Computed values

With HSEsol, we obtain for hexagonal yttrium indium oxide [P63cm, hexagonal] (remark: of the electrons alone, at long wavelengths) a refractive index (RI) of 1.95 and an optical birefringence of 0.0236.

With DFT-r2SCAN, we obtain for monoclinic Ca2InNbO6 [P21/c, monoclinic] (cell and ions relaxed in r2SCAN+rVV10) (remark: of the electrons alone, at long wavelengths) a refractive index (RI) of 2.09 and an optical birefringence of 0.0281.